Simulation summary

formula	space group	case	functional	remark	result	experiment
tetragonal thallium indium telluride	-	-	r2SCAN+rVV10	-	computed band gap 0.7 eV	band gap = 0.86 eV (indirect)
Ba<sub>3</sub>La<sub>2</sub>Ce<sub>3</sub>O<sub>12</sub>	P-62m	-	r2SCAN	-	magnetic moment 0.0 μB per atom	-
ordered Ge<sub>0.5</sub>Si<sub>0.5</sub>	P-6m2	-	HSE06	-	formation energy 0.0 eV per atom	-
BeAl2Se4	I-4	-	r2SCAN+rVV10	-	density 4.07 g/cm³; energy above competing phases -5 meV/atom; cohesive energy 4.16 eV/atom	-
ZnMnIn<sub>4</sub>O<sub>8</sub>	F-43m	-	r2SCAN+U	-	formation energy -1.9 eV per atom	-
ScZrNi<sub>4</sub>B<sub>4</sub>C<sub>2</sub>	P4/mmm	-	r2SCAN	-	formation energy -0.5 eV per atom	-
Pt<sub>5</sub>Ge<sub>2</sub>	C2/c	-	phonons alone in r2SCAN, at 300 K	-	mean free path of electrons at 300 K in r2SCAN 5.1 nm	-
Mg6Pd3Sn	C2/c	(010) surface	r2SCAN	-	surface energy 1.0 J/m²	-
PF3	P63mc	(20-23) surface	r2SCAN+rVV10	-	surface energy 0.1 J/m²	-
YBi<sub>3</sub>O<sub>6</sub>	Ia-3	-	r2SCAN	-	magnetic moment 0.0 μB per atom	-
Hf<sub>2</sub>O	Pnnm	(111) surface plane	r2SCAN	-	surface energy 1.9 J/m²	-
Ba<sub>2</sub>LaAg<sub>5</sub>Se<sub>6</sub>	C2/m	-	AMSET without the carriers' screening of phonons (r2SCAN's bands fitted to HSE06's, with spin-orbit coupling)	-	mobility of holes at 600 K by AMSET 5 cm²/(V s); peak power factor with holes at 600 K by AMSET 1.8 μW/(cm K²); Seebeck coefficient with 10¹⁹ holes per cm³ at 600 K by AMSET 358 μV/K; peak figure of merit with holes at 600 K for an assumed lattice 0.10; mobility of holes at 600 K by AMSET along the second-best axis 3 cm²/(V s); rate at which polar phonons scatter holes in the pure crystal at 600 K 345.3 per ps	-
NiTiO3	R3c	-	r2SCAN+U	-	formation energy -2.5 eV per atom	NiTiO3 (R-3): formation enthalpy = -1201 kJ/mol (298 K)
CuB4As3S2	I-4m2	temperature: 300	r2SCAN	-	lattice thermal conductivity in its best direction at 300 K by the Boltzmann equation in r2SCAN 32.22 W/(m K); mean lattice thermal conductivity with one isotope of each element at 300 K by the Boltzmann equation in r2SCAN 25.70 W/(m K); share of the heat-carrying phonons' scattering that is by four-phonon collisions at 300 K by the Boltzmann equation in r2SCAN 8.9 %; free path beyond which half of the heat is carried at 300 K by the Boltzmann equation in r2SCAN 87.6 nm; lattice thermal conductivity along a at 300 K by the Boltzmann equation in r2SCAN 32.22 W/(m K); lattice thermal conductivity along b at 300 K by the Boltzmann equation in r2SCAN 32.22 W/(m K)	-
V2SiO5	Fddd	-	r2SCANh	-	formation energy -2.9 eV per atom	-
ScGaTi<sub>2</sub>TaSbO<sub>12</sub>	Cm	(100) surface plane	r2SCAN	-	surface energy 1.1 J/m²	-
AgHgCd	I4mm	-	r2SCAN+rVV10, from the Fermi surface	-	mean plasma frequency 8.23 eV	-
LiCaN	Pnma	temperature: 300	Boltzmann equation in PET-MAD, on a structure that the potential relaxed and DFT didn't	-	share of the lattice thermal conductivity that is tunnelling between modes at 300 K by the Boltzmann equation in a learned potential 9.23 %; share of the heat-carrying phonons' scattering that is by four-phonon collisions at 300 K by the Boltzmann equation in a learned potential 7.0 %; free path beyond which half of the heat is carried at 300 K by the Boltzmann equation in a learned potential 24.6 nm; lattice thermal conductivity along a at 300 K by the Boltzmann equation in a learned potential 4.80 W/(m K); lattice thermal conductivity along b at 300 K by the Boltzmann equation in a learned potential 6.83 W/(m K); lattice thermal conductivity along c at 300 K by the Boltzmann equation in a learned potential 5.41 W/(m K)	-
TbRh3B2	P6/mmm	-	r2SCAN+rVV10	4f moments left out	magnetic moment 0.0 μB per atom	-
ZrReCo	Imma	-	a learned potential, at 300 K with vibrations, on a structure that the potential relaxed and DFT didn't	-	volume at 300 K with vibrations by a learned potential 15.64 Å³ per atom	-
Sr<sub>5</sub>Ge<sub>2</sub>N<sub>6</sub>	C2/c	gap: HSE06, wavelength: 193, period: 100, width: 30, height: 150	Meep, on r2SCAN with the gap of HSE06	-	wire-grid extinction ratio at 193 nm 41.7 dB; wire-grid transmittance at 193 nm 27 %	-
MoO3	Ama2	element: Mo	r2SCAN+U	-	field gradient Vzz at Mo 6.68 10²¹ V/m²; asymmetry η of the gradient at Mo 0.58; quadrupole coupling of ⁹⁵Mo 3.56 MHz; frequency of ⁹⁵Mo's highest NQR line 1.01 MHz	-
CsCuAuVTe<sub>4</sub>	Pna2<sub>1</sub>	-	r2SCAN+rVV10	-	bulk modulus 22 GPa	-
wurtzite boron monoarsenide	-	-	HSEsol	-	static dielectric constant 9	-